Simulation summary

Crystal & Space group & System & Theory & Remark & Result \\
\hline
SiC (silicon carbide) & P6$_{3}$mc, #186 & substitutional Fe on the Si site at the Si-core 30° Shockley partial in the basal plane, 4H polytype, Burgers vector 1/3⟨1-100⟩, line along ⟨11-20⟩, glide plane (0001), core structure: glide set, with its core atoms paired along the line, one defect per 12.3 Å of line & r²SCAN & this method missed its lab check in Si & dislocation binding energy for a Fermi level 0.44 eV above the valence band maximum, positive if attractive 1.76 eV; dislocation binding energy for a Fermi level 2.44 eV above the valence band maximum, positive if attractive 0.65 eV \\
GaAs (gallium arsenide) & F$\bar{4}$3m, #216 & Zn on Ga's site at the As core of the perfect 60° dislocation, Burgers vector 1/2⟨110⟩, line along ⟨110⟩, glide plane (111), core structure: glide set, with a 5/7 ring and a single period, one defect per 16.0 Å of line & r²SCAN & this method missed its lab check in Si; includes the potential of a charged line, which depends on the cell & dislocation binding energy for a Fermi level 0.16 eV above the valence band maximum, positive if attractive 0.67 eV; dislocation binding energy for a Fermi level 0.72 eV above the valence band maximum, positive if attractive 0.26 eV \\
InP (indium phosphide) & F$\bar{4}$3m, #216 & Ge substituting for In at the P core of a 30° Shockley partial, Burgers vector 1/6⟨112⟩, line along ⟨110⟩, glide plane (111), core structure: glide set, with its core atoms paired along the line, one defect per 16.7 Å of line & HSE06 on r2SCAN geometries & the same calculation in r2SCAN missed its lab check in Si; includes the potential of a charged line, which depends on the cell & dislocation binding energy for a Fermi level 0.55 eV above the valence band maximum, positive if attractive 0.17 eV; dislocation binding energy for a Fermi level 1.29 eV above the valence band maximum, positive if attractive 0.58 eV \\
W (tungsten) & Im$\bar{3}$m, #229 & Au_W at a ⟨100⟩-type edge dislocation, b = ⟨100⟩, line direction ⟨011⟩, slip plane (011), defect spacing of 8.9 Å along the line & PBEsol & the same calculation in r2SCAN missed its lab check & defect–dislocation binding energy, positive for attraction 1.95 eV \\
AlN (aluminum nitride) & P6$_{3}$mc, #186 & substitutional Ga on the Al site at a perfect basal ⟨a⟩ screw dislocation, Burgers vector 1/3⟨11-20⟩, line along ⟨11-20⟩, core structure: shuffle set, in the middle of a six-membered ring, one defect per 12.4 Å of line & r²SCAN & this method missed its lab check in Si & defect–dislocation binding energy for q = 0, positive for attraction 0.24 eV \\
Si (silicon) & Fd$\bar{3}$m, #227 & Ir_Si at the 90° Shockley partial, Burgers vector 1/6⟨112⟩, line along ⟨110⟩, glide plane (111), core structure: glide set, with the double-period reconstruction, one defect per 15.4 Å of line & HSE06 on r2SCAN geometries & the same calculation in r2SCAN missed its lab check & dislocation binding energy for a Fermi level 0.09 eV above the valence band maximum, positive if attractive 0.16 eV; dislocation binding energy for a Fermi level 0.97 eV above the valence band maximum, positive if attractive 1.29 eV \\
Nb (niobium) & Im$\bar{3}$m, #229 & substitutional Ta on the Nb site at the 1/2⟨111⟩ 71° mixed dislocation, dislocation with b = 1/2⟨111⟩ lying along ⟨111⟩ in the (110) slip plane, defect–image distance 8.5 Å along the line & RPBE on PBEsol geometries & the same calculation in r2SCAN missed its lab check in other metals; only the best place tried, as it's hardly bound or is repelled & defect–dislocation binding energy, positive for attraction -0.01 eV \\
AlSb (aluminum antimonide) & F$\bar{4}$3m, #216 & Cd substituting for Al at the Sb core of a 90° Shockley partial, Burgers vector 1/6⟨112⟩, line along ⟨110⟩, glide plane (111), core structure: glide set, with the double-period reconstruction, one defect per 17.5 Å of line & r²SCAN & this method missed its lab check in Si; includes the potential of a charged line, which depends on the cell & defect–dislocation binding energy for q = -1, positive for attraction 0.63 eV \\
Ge (germanium) & Fd$\bar{3}$m, #227 & In substituting for Ge at an undissociated screw dislocation, Burgers vector 1/2⟨110⟩, line along ⟨110⟩, core structure: glide set, reconstructed with a double period, one defect per 16.1 Å of line & HSE06 on r2SCAN geometries & the same calculation in r2SCAN missed its lab check in Si; the clean core has a lower form, which was corrected for; an electronic state is unsure & defect–dislocation binding energy for q = -1, positive for attraction 0.39 eV \\
Pt (platinum) & Fm$\bar{3}$m, #225 & Sn_Pt at the 60° 1/2⟨110⟩ dislocation, dislocation with b = 1/2⟨110⟩ lying along ⟨110⟩ in the (111) slip plane, defect–image distance 8.3 Å along the line & RPBE on PBEsol geometries & the same calculation in r2SCAN missed its lab check in other metals & defect–dislocation binding energy, positive for attraction 0.47 eV \\
GaP (gallium phosphide) & F$\bar{4}$3m, #216 & In_Ga at the Ga core of the 90° Shockley partial dislocation, Burgers vector 1/6⟨112⟩, line along ⟨110⟩, glide plane (111), core structure: glide set, with the double-period reconstruction, one defect per 15.4 Å of line & r²SCAN & this method missed its lab check in Si & defect–dislocation binding energy for q = 0, positive for attraction 0.32 eV \\